Relaxed structures from a DFT study of F on C's site at the threading edge (a-type) dislocation in SiC (P63mc)

They can include metastable forms and reference structures, such as a clean host or a free molecule. Learned potentials proposed many of the starting structures, and made any amorphous part.

The defect in the perfect supercell (C239FSi240, net moment 1 μB), relaxed in r2SCAN:
480
Lattice="15.3883 -15.992 0 15.3883 15.992 0 0 0 10.0766" pbc="T T T"
Si 12.308 -10.645 -0.001
Si 18.47 -10.645 -0.001
Si 7.693 -7.997 0.001
Si 10.768 -7.989 -0.001
Si 20.009 -7.989 -0.001
Si 6.151 -5.334 0.002
Si 9.228 -5.328 0
Si 21.549 -5.328 0
Si 24.626 -5.334 0.002
Si 4.608 -2.67 0.002
Si 7.685 -2.666 0
Si 10.766 -2.665 0
Si 13.848 -2.664 -0.001
Si 16.93 -2.664 -0.001
Si 20.012 -2.664 0
Si 23.092 -2.666 0
Si 26.169 -2.67 0.002
Si 3.047 -0.003 0.001
Si 6.138 -0.002 0.003
Si 9.222 -0.002 0.001
Si 12.306 -0.003 0
Si 15.389 -0.003 0
Si 18.472 -0.003 0
Si 21.555 -0.002 0.001
Si 24.639 -0.002 0.003
Si 27.73 -0.003 0.001
Si 4.608 2.667 0.002
Si 7.687 2.662 0.001
Si 10.767 2.66 0.001
Si 13.848 2.658 0.001
Si 16.93 2.659 0.001
Si 20.011 2.66 0.001
Si 23.091 2.662 0.001
Si 26.169 2.667 0.002
Si 6.153 5.331 0
Si 9.23 5.326 0.001
Si 12.309 5.321 0.002
Si 15.389 5.32 0.003
Si 18.469 5.321 0.002
Si 21.547 5.326 0.001
Si 24.624 5.331 0
Si 7.696 7.995 0.001
Si 10.772 7.989 0.003
Si 13.849 7.983 0.004
Si 16.928 7.983 0.004
Si 20.005 7.989 0.003
Si 15.389 10.644 0.01
Si 12.314 10.652 0.007
Si 18.464 10.652 0.007
Si 13.85 13.324 0.015
Si 16.928 13.324 0.015
F 15.389 -15.432 1.277
C 13.8 -13.275 1.843
C 16.977 -13.275 1.843
C 12.305 -10.635 1.886
C 15.389 -10.617 1.866
C 18.472 -10.634 1.886
C 7.694 -7.998 1.889
C 10.766 -7.984 1.887
C 13.845 -7.978 1.885
C 16.933 -7.978 1.885
C 20.011 -7.984 1.887
C 6.15 -5.334 1.891
C 9.226 -5.326 1.889
C 12.306 -5.322 1.887
C 15.389 -5.322 1.887
C 18.471 -5.322 1.887
C 21.551 -5.326 1.889
C 24.627 -5.334 1.891
C 4.599 -2.674 1.89
C 7.682 -2.665 1.889
C 10.764 -2.663 1.889
C 13.847 -2.662 1.888
C 16.93 -2.662 1.888
C 20.014 -2.663 1.889
C 23.096 -2.666 1.889
C 26.179 -2.674 1.89
C 2.949 -0.025 1.897
C 6.113 -0.005 1.89
C 9.214 -0.003 1.889
C 12.303 -0.002 1.889
C 15.389 -0.002 1.889
C 18.474 -0.002 1.889
C 21.563 -0.003 1.889
C 24.664 -0.005 1.89
C 27.829 -0.025 1.897
C 4.601 2.657 1.889
C 7.684 2.659 1.889
C 10.765 2.659 1.89
C 13.847 2.658 1.89
C 16.93 2.658 1.89
C 20.012 2.659 1.89
C 23.094 2.659 1.889
C 26.176 2.657 1.889
C 6.151 5.328 1.888
C 9.229 5.323 1.89
C 12.308 5.319 1.891
C 15.389 5.318 1.891
C 18.47 5.319 1.891
C 21.549 5.323 1.89
C 24.626 5.328 1.888
C 7.695 7.994 1.889
C 10.77 7.984 1.891
C 13.847 7.975 1.893
C 16.93 7.975 1.893
C 20.008 7.984 1.891
C 12.309 10.637 1.895
C 15.389 10.616 1.896
C 18.468 10.637 1.895
C 13.856 13.261 1.896
C 16.922 13.261 1.896
Si 13.861 -11.513 2.516
Si 16.916 -11.513 2.516
Si 9.235 -8.884 2.518
Si 12.306 -8.867 2.516
Si 15.389 -8.858 2.508
Si 18.472 -8.867 2.516
Si 21.542 -8.884 2.518
Si 7.692 -6.22 2.521
Si 10.767 -6.211 2.519
Si 13.847 -6.207 2.518
Si 16.931 -6.207 2.517
Si 20.01 -6.211 2.519
Si 23.085 -6.22 2.521
Si 6.146 -3.556 2.521
Si 9.225 -3.551 2.52
Si 21.553 -3.551 2.52
Si 24.632 -3.556 2.521
Si 12.306 -3.548 2.519
Si 15.389 -3.548 2.519
Si 18.471 -3.548 2.519
Si 4.554 -0.897 2.516
Si 7.668 -0.89 2.52
Si 10.76 -0.888 2.52
Si 13.846 -0.888 2.52
Si 16.931 -0.888 2.52
Si 20.017 -0.888 2.52
Si 23.109 -0.89 2.52
Si 26.223 -0.897 2.516
Si 3.049 1.765 2.511
Si 6.139 1.774 2.518
Si 9.223 1.773 2.52
Si 12.306 1.773 2.521
Si 15.389 1.773 2.521
Si 18.472 1.773 2.521
Si 21.555 1.773 2.52
Si 24.639 1.774 2.518
Si 27.728 1.765 2.511
Si 4.605 4.444 2.517
Si 7.687 4.437 2.52
Si 10.767 4.434 2.521
Si 13.848 4.433 2.522
Si 16.93 4.433 2.522
Si 20.011 4.434 2.521
Si 23.09 4.437 2.52
Si 26.172 4.443 2.517
Si 9.23 7.1 2.521
Si 12.307 7.093 2.523
Si 15.389 7.092 2.523
Si 18.47 7.093 2.523
Si 21.547 7.1 2.521
Si 13.846 9.746 2.526
Si 16.931 9.746 2.526
Si 10.77 9.758 2.523
Si 20.007 9.758 2.523
Si 12.312 12.41 2.527
Si 15.389 12.377 2.525
Si 18.465 12.41 2.527
Si 1.398 -1.006 2.617
Si 29.379 -1.006 2.616
Si 15.389 -13.679 2.658
C 15.389 -14.21 4.425
C 13.843 -11.53 4.409
C 16.935 -11.53 4.409
C 9.234 -8.884 4.414
C 12.308 -8.871 4.411
C 15.389 -8.87 4.406
C 18.469 -8.871 4.411
C 21.543 -8.884 4.414
C 7.692 -6.221 4.415
C 10.768 -6.212 4.413
C 13.848 -6.209 4.412
C 16.929 -6.209 4.412
C 20.009 -6.212 4.413
C 23.085 -6.221 4.415
C 6.149 -3.558 4.416
C 9.227 -3.551 4.415
C 21.551 -3.551 4.415
C 24.628 -3.558 4.416
C 12.307 -3.548 4.414
C 15.389 -3.547 4.413
C 18.47 -3.548 4.414
C 4.607 -0.896 4.407
C 7.684 -0.89 4.415
C 10.765 -0.887 4.415
C 13.847 -0.887 4.415
C 16.93 -0.887 4.415
C 20.012 -0.887 4.415
C 23.093 -0.89 4.415
C 26.171 -0.896 4.407
C 3.068 1.773 4.408
C 6.148 1.774 4.413
C 9.227 1.774 4.415
C 12.307 1.774 4.415
C 15.389 1.774 4.415
C 18.47 1.774 4.415
C 21.551 1.774 4.415
C 24.63 1.774 4.413
C 27.709 1.773 4.408
C 4.614 4.443 4.412
C 7.69 4.439 4.414
C 10.769 4.437 4.416
C 13.848 4.436 4.416
C 16.929 4.436 4.416
C 20.009 4.437 4.416
C 23.087 4.439 4.414
C 26.164 4.443 4.412
C 9.232 7.102 4.416
C 12.309 7.098 4.418
C 15.389 7.096 4.418
C 18.468 7.098 4.418
C 21.546 7.102 4.416
C 10.772 9.763 4.419
C 13.849 9.757 4.421
C 16.928 9.757 4.421
C 20.005 9.763 4.419
C 12.315 12.422 4.422
C 15.389 12.418 4.424
C 18.463 12.422 4.422
C 1.545 -0.918 4.476
C 29.232 -0.918 4.476
Si 13.837 -13.302 5.04
Si 16.94 -13.302 5.04
Si 12.306 -10.646 5.036
Si 15.389 -10.647 5.029
Si 18.471 -10.646 5.036
Si 7.695 -7.998 5.039
Si 10.77 -7.989 5.037
Si 13.849 -7.986 5.033
Si 16.928 -7.986 5.033
Si 20.007 -7.989 5.037
Si 6.153 -5.335 5.04
Si 9.229 -5.328 5.038
Si 12.308 -5.325 5.037
Si 15.389 -5.324 5.036
Si 18.469 -5.325 5.037
Si 21.548 -5.328 5.038
Si 24.625 -5.335 5.04
Si 4.61 -2.672 5.039
Si 7.687 -2.666 5.039
Si 10.767 -2.664 5.038
Si 13.848 -2.662 5.038
Si 16.93 -2.662 5.038
Si 20.011 -2.664 5.038
Si 23.09 -2.666 5.039
Si 26.168 -2.672 5.039
Si 3.083 -0.007 5.036
Si 6.145 -0.002 5.035
Si 9.225 -0.001 5.038
Si 12.306 -0.001 5.039
Si 15.389 -0.001 5.039
Si 18.471 -0.001 5.039
Si 21.552 -0.001 5.038
Si 24.632 -0.002 5.035
Si 27.695 -0.007 5.036
Si 4.611 2.665 5.033
Si 7.688 2.662 5.038
Si 10.767 2.661 5.039
Si 13.848 2.66 5.04
Si 16.929 2.66 5.04
Si 20.01 2.661 5.039
Si 23.09 2.662 5.038
Si 26.166 2.665 5.033
Si 6.153 5.33 5.037
Si 9.23 5.325 5.039
Si 12.309 5.322 5.04
Si 15.389 5.321 5.041
Si 18.469 5.322 5.04
Si 21.547 5.325 5.039
Si 24.624 5.33 5.037
Si 7.694 7.994 5.039
Si 10.771 7.987 5.041
Si 13.849 7.982 5.043
Si 16.929 7.982 5.043
Si 20.007 7.987 5.041
Si 12.312 10.646 5.045
Si 15.389 10.641 5.047
Si 18.466 10.646 5.045
Si 15.389 15.978 5.038
Si 13.85 13.298 5.064
Si 16.927 13.298 5.064
C 15.389 -15.978 6.927
C 13.843 -13.303 6.911
C 16.934 -13.303 6.911
C 12.306 -10.647 6.923
C 15.389 -10.648 6.919
C 18.471 -10.647 6.923
C 7.693 -7.997 6.928
C 10.769 -7.989 6.925
C 13.849 -7.986 6.922
C 16.929 -7.986 6.922
C 20.009 -7.989 6.925
C 6.151 -5.334 6.929
C 9.228 -5.328 6.927
C 12.308 -5.325 6.926
C 15.389 -5.325 6.925
C 18.469 -5.325 6.926
C 21.549 -5.328 6.927
C 24.626 -5.334 6.929
C 4.61 -2.669 6.929
C 7.687 -2.666 6.928
C 10.767 -2.664 6.927
C 13.848 -2.663 6.926
C 16.929 -2.663 6.926
C 20.01 -2.664 6.927
C 23.09 -2.666 6.928
C 26.167 -2.669 6.929
C 3.088 -0.004 6.913
C 6.148 -0.002 6.927
C 9.226 -0.002 6.927
C 12.307 -0.002 6.927
C 15.389 -0.002 6.927
C 18.47 -0.002 6.927
C 21.551 -0.002 6.927
C 24.63 -0.002 6.927
C 27.689 -0.004 6.913
C 4.614 2.665 6.924
C 7.69 2.663 6.927
C 10.768 2.661 6.928
C 13.848 2.66 6.928
C 16.929 2.66 6.928
C 20.009 2.661 6.928
C 23.088 2.663 6.927
C 26.163 2.665 6.924
C 6.155 5.331 6.926
C 9.231 5.326 6.928
C 12.309 5.323 6.929
C 15.389 5.322 6.93
C 18.468 5.323 6.929
C 21.546 5.326 6.928
C 24.622 5.331 6.926
C 7.696 7.995 6.928
C 10.773 7.989 6.93
C 13.85 7.985 6.931
C 16.928 7.985 6.931
C 20.005 7.989 6.93
C 15.389 10.648 6.936
C 12.314 10.652 6.934
C 18.463 10.652 6.934
C 13.854 13.313 6.947
C 16.924 13.313 6.947
Si 15.389 -12.422 7.544
Si 1.569 0.912 7.499
Si 29.209 0.912 7.499
Si 12.302 -12.42 7.551
Si 18.475 -12.42 7.551
Si 10.768 -9.764 7.558
Si 13.847 -9.761 7.552
Si 16.931 -9.762 7.552
Si 20.009 -9.764 7.558
Si 9.23 -7.104 7.558
Si 12.309 -7.101 7.556
Si 15.389 -7.101 7.555
Si 18.469 -7.101 7.556
Si 21.547 -7.105 7.558
Si 4.613 -4.448 7.561
Si 7.689 -4.443 7.559
Si 10.768 -4.44 7.558
Si 13.848 -4.439 7.557
Si 16.929 -4.439 7.557
Si 20.009 -4.44 7.558
Si 23.088 -4.443 7.559
Si 26.165 -4.448 7.561
Si 3.075 -1.779 7.561
Si 6.149 -1.778 7.56
Si 9.227 -1.778 7.559
Si 12.307 -1.778 7.558
Si 15.389 -1.777 7.558
Si 18.47 -1.778 7.558
Si 21.55 -1.778 7.559
Si 24.628 -1.778 7.56
Si 27.702 -1.779 7.561
Si 4.613 0.889 7.562
Si 7.687 0.886 7.559
Si 10.767 0.885 7.559
Si 13.848 0.884 7.559
Si 16.93 0.884 7.559
Si 20.011 0.885 7.559
Si 23.09 0.886 7.559
Si 26.165 0.889 7.562
Si 9.229 3.549 7.559
Si 12.308 3.546 7.56
Si 15.389 3.545 7.56
Si 18.469 3.547 7.56
Si 21.548 3.549 7.559
Si 6.153 3.554 7.558
Si 24.625 3.554 7.558
Si 7.694 6.217 7.559
Si 10.771 6.212 7.56
Si 13.849 6.208 7.561
Si 16.928 6.208 7.561
Si 20.007 6.212 7.56
Si 23.083 6.217 7.559
Si 9.235 8.881 7.56
Si 12.312 8.874 7.563
Si 15.389 8.87 7.564
Si 18.466 8.874 7.563
Si 21.542 8.881 7.56
Si 13.853 11.535 7.572
Si 16.925 11.535 7.572
Si 15.389 14.211 7.551
C 12.303 -12.418 9.44
C 15.389 -12.423 9.438
C 18.474 -12.418 9.44
C 13.845 -9.761 9.444
C 16.932 -9.761 9.444
C 15.389 -7.1 9.45
C 1.573 0.924 9.361
C 29.204 0.924 9.361
C 10.767 -9.763 9.45
C 20.01 -9.763 9.45
C 9.228 -7.104 9.452
C 12.307 -7.101 9.45
C 18.47 -7.101 9.45
C 21.549 -7.104 9.452
C 4.61 -4.447 9.456
C 7.687 -4.442 9.454
C 10.767 -4.44 9.452
C 13.848 -4.439 9.451
C 16.93 -4.439 9.451
C 20.011 -4.44 9.452
C 23.09 -4.442 9.454
C 26.168 -4.447 9.456
C 3.068 -1.779 9.455
C 6.144 -1.779 9.454
C 9.225 -1.778 9.453
C 12.306 -1.778 9.453
C 15.389 -1.778 9.453
C 18.471 -1.778 9.453
C 21.552 -1.778 9.453
C 24.633 -1.779 9.454
C 27.709 -1.779 9.455
C 4.598 0.885 9.462
C 7.681 0.885 9.454
C 10.764 0.884 9.454
C 13.847 0.883 9.454
C 16.93 0.883 9.454
C 20.013 0.884 9.454
C 23.096 0.885 9.454
C 26.179 0.885 9.462
C 9.228 3.549 9.454
C 12.308 3.546 9.454
C 15.389 3.545 9.454
C 18.47 3.546 9.454
C 21.549 3.549 9.454
C 6.15 3.552 9.453
C 24.627 3.552 9.453
C 7.694 6.217 9.453
C 10.771 6.212 9.455
C 13.849 6.208 9.455
C 16.928 6.208 9.455
C 20.006 6.212 9.455
C 23.083 6.217 9.453
C 9.237 8.881 9.455
C 12.314 8.876 9.457
C 15.389 8.871 9.457
C 18.464 8.876 9.457
C 21.541 8.881 9.455
C 13.857 11.545 9.464
C 16.92 11.545 9.464
C 15.389 14.248 9.474
Si 15.389 -15.903 9.771
Si 13.838 -13.302 10.044
Si 16.939 -13.302 10.044
Si 15.389 -10.638 10.066
Si 13.848 -7.986 10.074
Si 16.929 -7.986 10.074
Si 12.307 -5.326 10.075
Si 15.389 -5.325 10.075
Si 18.47 -5.326 10.075

The defect in the perfect supercell (C239FSi240, charge +3), relaxed in r2SCAN:
480
Lattice="15.3883 -15.992 0 15.3883 15.992 0 0 0 10.0766" pbc="T T T"
Si 16.925 -2.662 -0.001
Si 15.388 0.001 -0.001
Si 18.463 0.001 -0.001
Si 16.926 2.664 -0.001
Si 20.002 2.665 -0.001
Si 23.076 2.667 0
Si 26.153 2.67 -0.001
Si 15.389 5.327 -0.001
Si 18.466 5.328 -0.001
Si 21.542 5.331 -0.001
Si 24.618 5.335 -0.001
C 13.847 -13.34 1.876
C 16.937 -13.327 1.875
C 12.305 -10.66 1.884
C 15.389 -10.655 1.886
C 18.475 -10.656 1.883
C 7.694 -7.996 1.887
C 10.771 -7.996 1.887
C 13.848 -7.993 1.887
C 16.929 -7.992 1.887
C 20.007 -7.994 1.886
C 6.155 -5.331 1.886
C 9.233 -5.33 1.886
C 12.31 -5.329 1.887
C 15.388 -5.329 1.887
C 18.466 -5.329 1.887
C 21.543 -5.33 1.887
C 24.62 -5.333 1.887
C 4.617 -2.665 1.883
C 7.695 -2.665 1.886
C 10.772 -2.664 1.887
C 13.849 -2.664 1.887
C 16.927 -2.664 1.887
C 20.004 -2.664 1.887
C 23.08 -2.665 1.887
C 26.155 -2.669 1.886
C 3.071 0.008 1.877
C 6.157 0.004 1.883
C 9.233 0.001 1.886
C 12.311 0.001 1.887
C 15.388 0.001 1.887
C 18.466 0.001 1.887
C 21.543 0.002 1.887
C 24.618 0.005 1.884
C 27.709 0.01 1.876
C 4.615 2.665 1.887
C 7.695 2.666 1.886
C 10.772 2.666 1.887
C 13.85 2.666 1.887
C 16.927 2.666 1.887
C 20.005 2.666 1.888
C 23.083 2.667 1.888
C 26.166 2.663 1.89
C 6.157 5.331 1.887
C 9.234 5.33 1.887
C 12.311 5.33 1.887
C 15.389 5.33 1.887
C 18.466 5.331 1.887
C 21.543 5.331 1.887
C 24.621 5.33 1.888
C 7.694 7.995 1.887
C 10.772 7.994 1.886
C 13.85 7.995 1.887
C 16.927 7.996 1.887
C 20.004 7.996 1.886
C 12.312 10.651 1.883
C 15.388 10.664 1.887
C 18.464 10.658 1.883
C 13.856 13.319 1.875
C 16.918 13.33 1.877
F 0.18 -0.103 1.975
Si 13.839 -11.496 2.526
Si 16.943 -11.494 2.524
Si 9.231 -8.881 2.52
Si 12.308 -8.868 2.521
Si 15.389 -8.86 2.52
Si 18.47 -8.867 2.52
Si 21.545 -8.882 2.519
Si 7.699 -6.22 2.518
Si 10.773 -6.214 2.519
Si 13.849 -6.209 2.519
Si 16.927 -6.209 2.519
Si 20.003 -6.214 2.519
Si 23.076 -6.222 2.519
Si 6.169 -3.56 2.518
Si 9.239 -3.554 2.518
Si 21.535 -3.554 2.519
Si 24.601 -3.565 2.52
Si 12.313 -3.55 2.519
Si 15.388 -3.549 2.519
Si 18.463 -3.55 2.519
Si 4.651 -0.898 2.518
Si 7.706 -0.891 2.518
Si 10.777 -0.888 2.518
Si 13.851 -0.887 2.519
Si 16.925 -0.887 2.519
Si 19.999 -0.888 2.519
Si 23.067 -0.892 2.521
Si 26.109 -0.905 2.526
Si 3.101 1.785 2.531
Si 6.167 1.78 2.519
Si 9.239 1.777 2.518
Si 12.313 1.776 2.519
Si 15.388 1.776 2.519
Si 18.463 1.777 2.519
Si 21.538 1.778 2.52
Si 24.61 1.783 2.522
Si 27.681 1.788 2.539
Si 4.628 4.449 2.52
Si 7.7 4.444 2.519
Si 10.774 4.441 2.519
Si 13.85 4.439 2.519
Si 16.927 4.439 2.519
Si 20.003 4.442 2.519
Si 23.077 4.445 2.52
Si 26.15 4.449 2.522
Si 9.232 7.104 2.519
Si 12.31 7.101 2.519
Si 15.389 7.1 2.519
Si 18.467 7.103 2.519
Si 21.544 7.107 2.519
Si 10.761 9.76 2.52
Si 13.85 9.759 2.52
Si 16.93 9.761 2.519
Si 20.013 9.765 2.518
Si 12.271 12.397 2.524
Si 15.393 12.414 2.531
Si 18.492 12.414 2.518
Si 15.397 -13.89 2.625
Si 28.96 -1.058 2.626
Si 1.704 -0.983 2.574
C 15.388 -14.201 4.417
C 13.848 -11.543 4.413
C 16.93 -11.542 4.412
C 9.233 -8.883 4.413
C 12.31 -8.881 4.413
C 15.388 -8.88 4.413
C 18.467 -8.88 4.413
C 21.544 -8.883 4.413
C 7.695 -6.219 4.412
C 10.772 -6.217 4.413
C 13.849 -6.217 4.413
C 16.927 -6.216 4.413
C 20.004 -6.217 4.413
C 23.081 -6.219 4.413
C 6.157 -3.554 4.411
C 9.234 -3.553 4.412
C 12.311 -3.553 4.413
C 15.388 -3.552 4.413
C 18.465 -3.552 4.413
C 21.542 -3.553 4.413
C 24.618 -3.555 4.413
C 1.539 -0.888 4.404
C 4.619 -0.889 4.409
C 7.695 -0.888 4.411
C 10.772 -0.888 4.412
C 13.85 -0.888 4.413
C 16.927 -0.887 4.413
C 20.004 -0.888 4.413
C 23.08 -0.889 4.413
C 26.154 -0.89 4.413
C 29.226 -0.894 4.417
C 3.081 1.779 4.416
C 6.157 1.778 4.412
C 9.234 1.777 4.412
C 12.311 1.777 4.413
C 15.388 1.777 4.413
C 18.466 1.777 4.413
C 21.543 1.778 4.414
C 24.619 1.778 4.415
C 27.696 1.779 4.42
C 4.618 4.445 4.413
C 7.695 4.443 4.413
C 10.772 4.442 4.413
C 13.85 4.442 4.413
C 16.927 4.442 4.413
C 20.005 4.443 4.413
C 23.082 4.443 4.414
C 26.159 4.445 4.415
C 9.232 7.107 4.413
C 12.31 7.107 4.413
C 15.389 7.107 4.413
C 18.466 7.107 4.413
C 21.544 7.108 4.413
C 10.77 9.771 4.413
C 13.849 9.771 4.413
C 16.928 9.771 4.412
C 20.006 9.773 4.412
C 12.306 12.433 4.412
C 15.388 12.435 4.416
C 18.468 12.437 4.409
Si 13.819 -13.3 5.05
Si 16.962 -13.3 5.048
Si 12.297 -10.645 5.041
Si 15.39 -10.642 5.041
Si 18.48 -10.645 5.04
Si 7.692 -7.995 5.037
Si 10.767 -7.989 5.038
Si 13.847 -7.985 5.038
Si 16.93 -7.985 5.038
Si 20.009 -7.989 5.038
Si 6.159 -5.334 5.036
Si 9.234 -5.329 5.037
Si 12.31 -5.325 5.037
Si 15.388 -5.324 5.038
Si 18.466 -5.325 5.038
Si 21.541 -5.329 5.038
Si 24.616 -5.337 5.038
Si 4.629 -2.672 5.036
Si 7.701 -2.666 5.036
Si 10.775 -2.663 5.037
Si 13.85 -2.662 5.037
Si 16.926 -2.662 5.037
Si 20 -2.663 5.038
Si 23.073 -2.667 5.039
Si 26.145 -2.675 5.041
Si 0.002 -0.001 5.012
Si 3.107 0.008 5.038
Si 6.171 0.003 5.037
Si 9.24 0.001 5.037
Si 12.313 0.001 5.037
Si 15.388 0.001 5.037
Si 18.462 0.001 5.038
Si 21.534 0.002 5.038
Si 24.601 0.004 5.041
Si 27.661 0.014 5.05
Si 4.637 2.676 5.039
Si 7.705 2.669 5.037
Si 10.777 2.665 5.037
Si 13.851 2.664 5.037
Si 16.926 2.664 5.037
Si 19.999 2.666 5.038
Si 23.071 2.67 5.039
Si 26.139 2.678 5.042
Si 6.165 5.336 5.038
Si 9.238 5.33 5.037
Si 12.312 5.326 5.037
Si 15.388 5.325 5.037
Si 18.464 5.327 5.037
Si 21.539 5.332 5.038
Si 24.612 5.338 5.039
Si 7.696 7.996 5.037
Si 10.771 7.988 5.037
Si 13.849 7.984 5.038
Si 16.928 7.986 5.037
Si 20.005 7.991 5.037
Si 12.305 10.641 5.039
Si 15.389 10.639 5.039
Si 18.471 10.648 5.037
Si 13.844 13.284 5.048
Si 16.935 13.298 5.038
C 13.848 -13.316 6.926
C 16.93 -13.315 6.923
C 12.31 -10.657 6.927
C 15.389 -10.656 6.925
C 18.468 -10.657 6.926
C 7.694 -7.995 6.926
C 10.772 -7.994 6.926
C 13.85 -7.993 6.926
C 16.927 -7.993 6.926
C 20.005 -7.994 6.925
C 6.157 -5.331 6.924
C 9.233 -5.33 6.925
C 12.311 -5.329 6.925
C 15.388 -5.329 6.926
C 18.466 -5.329 6.926
C 21.543 -5.33 6.926
C 24.619 -5.332 6.926
C 4.619 -2.666 6.922
C 7.696 -2.665 6.924
C 10.772 -2.665 6.925
C 13.85 -2.664 6.925
C 16.927 -2.664 6.926
C 20.004 -2.665 6.926
C 23.08 -2.666 6.926
C 26.156 -2.667 6.925
C -0.001 0.001 6.916
C 3.087 -0.003 6.919
C 6.158 0 6.924
C 9.234 0 6.925
C 12.311 0 6.925
C 15.388 0.001 6.926
C 18.465 0.001 6.926
C 21.542 0 6.926
C 24.618 0 6.927
C 27.69 -0.003 6.926
C 4.619 2.667 6.926
C 7.696 2.666 6.925
C 10.773 2.665 6.925
C 13.85 2.665 6.926
C 16.927 2.665 6.926
C 20.004 2.666 6.926
C 23.081 2.666 6.927
C 26.158 2.667 6.929
C 6.157 5.332 6.926
C 9.233 5.331 6.925
C 12.311 5.33 6.926
C 15.389 5.33 6.926
C 18.466 5.331 6.926
C 21.543 5.331 6.926
C 24.62 5.332 6.927
C 7.694 7.996 6.926
C 10.771 7.995 6.925
C 13.849 7.994 6.926
C 16.928 7.995 6.925
C 20.006 7.996 6.925
C 12.308 10.658 6.926
C 15.388 10.659 6.926
C 18.468 10.66 6.924
C 13.841 13.319 6.923
C 16.935 13.321 6.919
Si 15.39 -12.417 7.55
Si 3.094 -1.786 7.548
Si 27.682 -1.788 7.55
Si 1.574 0.907 7.503
Si 29.207 0.907 7.507
Si 15.39 14.176 7.503
Si 12.294 -12.422 7.558
Si 18.485 -12.422 7.556
Si 10.764 -9.764 7.557
Si 13.846 -9.759 7.556
Si 16.932 -9.759 7.556
Si 20.014 -9.764 7.556
Si 9.231 -7.104 7.557
Si 12.309 -7.1 7.557
Si 15.388 -7.099 7.557
Si 18.468 -7.1 7.557
Si 21.545 -7.105 7.557
Si 26.152 -4.452 7.556
Si 4.623 -4.45 7.554
Si 7.698 -4.443 7.556
Si 10.773 -4.439 7.557
Si 13.85 -4.437 7.557
Si 16.927 -4.437 7.557
Si 20.003 -4.44 7.557
Si 23.077 -4.444 7.557
Si 6.167 -1.778 7.554
Si 9.239 -1.776 7.556
Si 12.313 -1.775 7.557
Si 15.388 -1.775 7.557
Si 18.463 -1.775 7.557
Si 21.536 -1.776 7.557
Si 24.608 -1.779 7.556
Si 4.637 0.894 7.554
Si 7.705 0.891 7.556
Si 10.777 0.889 7.556
Si 13.851 0.888 7.557
Si 16.925 0.889 7.557
Si 19.999 0.89 7.558
Si 23.07 0.892 7.557
Si 26.138 0.896 7.558
Si 6.167 3.56 7.557
Si 9.239 3.554 7.557
Si 12.313 3.552 7.557
Si 15.388 3.551 7.557
Si 18.463 3.552 7.557
Si 21.537 3.556 7.558
Si 24.609 3.561 7.559
Si 7.699 6.221 7.557
Si 10.774 6.215 7.557
Si 13.85 6.212 7.557
Si 16.927 6.213 7.557
Si 20.003 6.217 7.557
Si 23.077 6.222 7.558
Si 9.232 8.88 7.557
Si 12.309 8.872 7.556
Si 15.389 8.871 7.557
Si 18.468 8.875 7.556
Si 21.544 8.882 7.556
Si 13.846 11.526 7.556
Si 16.932 11.53 7.554
C 15.389 -12.432 9.446
C 4.617 -4.443 9.449
C 3.081 -1.778 9.444
C 6.157 -1.776 9.449
C 27.694 -1.78 9.446
C 1.555 0.898 9.435
C 4.615 0.889 9.45
C 7.694 0.89 9.45
C 29.227 0.895 9.444
C 18.465 8.884 9.45
C 16.927 11.552 9.45
C 15.388 14.197 9.435
C 12.314 -12.44 9.454
C 18.465 -12.438 9.451
C 10.771 -9.773 9.451
C 13.849 -9.77 9.451
C 16.929 -9.77 9.451
C 20.007 -9.772 9.45
C 9.233 -7.107 9.451
C 12.31 -7.106 9.451
C 15.388 -7.105 9.451
C 18.467 -7.106 9.451
C 21.544 -7.107 9.451
C 7.695 -4.442 9.45
C 10.772 -4.441 9.451
C 13.849 -4.441 9.451
C 16.927 -4.441 9.451
C 20.005 -4.441 9.451
C 23.082 -4.442 9.451
C 26.159 -4.444 9.451
C 9.233 -1.776 9.45
C 12.311 -1.776 9.451
C 15.388 -1.776 9.451
C 18.466 -1.776 9.451
C 21.543 -1.776 9.451
C 24.619 -1.777 9.451
C 10.772 0.889 9.451
C 13.85 0.889 9.451
C 16.927 0.889 9.451
C 20.005 0.889 9.452
C 23.083 0.89 9.452
C 26.163 0.888 9.454
C 6.154 3.554 9.452
C 9.233 3.554 9.451
C 12.311 3.554 9.451
C 15.389 3.554 9.451
C 18.466 3.554 9.452
C 21.544 3.554 9.452
C 24.624 3.553 9.454
C 7.695 6.219 9.451
C 10.772 6.219 9.451
C 13.85 6.219 9.451
C 16.927 6.219 9.451
C 20.005 6.219 9.451
C 23.083 6.219 9.452
C 9.233 8.883 9.451
C 12.311 8.883 9.45
C 15.388 8.886 9.452
C 21.544 8.884 9.451
C 13.85 11.551 9.451
Si 0.006 -0.003 9.635
Si 13.854 -13.299 10.054
Si 16.926 -13.299 10.053
Si 12.307 -10.648 10.07
Si 15.389 -10.637 10.069
Si 18.472 -10.648 10.069
Si 7.695 -7.996 10.075
Si 10.771 -7.989 10.075
Si 13.848 -7.983 10.074
Si 16.928 -7.983 10.074
Si 20.006 -7.99 10.074
Si 6.163 -5.335 10.074
Si 9.237 -5.329 10.075
Si 12.312 -5.325 10.075
Si 15.388 -5.323 10.075
Si 18.464 -5.325 10.075
Si 21.539 -5.33 10.075
Si 24.613 -5.337 10.074
Si 4.634 -2.675 10.069
Si 7.704 -2.668 10.073
Si 10.776 -2.664 10.075
Si 13.85 -2.662 10.075
Si 20 -2.664 10.075
Si 23.071 -2.668 10.074
Si 26.14 -2.677 10.069
Si 3.102 -0.014 10.058
Si 6.169 -0.002 10.07
Si 9.24 0 10.074
Si 12.313 0.001 10.075
Si 21.536 0 10.075
Si 24.608 -0.002 10.07
Si 27.678 -0.017 10.054
Si 4.626 2.669 10.074
Si 7.701 2.666 10.075
Si 10.775 2.665 10.075
Si 13.851 2.664 10.075
Si 6.16 5.334 10.075
Si 9.235 5.33 10.075
Si 12.312 5.327 10.075
Si 7.693 7.995 10.075
Si 10.769 7.99 10.074
Si 13.849 7.989 10.075
Si 16.929 7.99 10.075
Si 20.008 7.992 10.075
Si 12.303 10.649 10.069
Si 15.39 10.651 10.074
Si 18.474 10.652 10.071
Si 13.825 13.314 10.053
Si 16.952 13.313 10.058
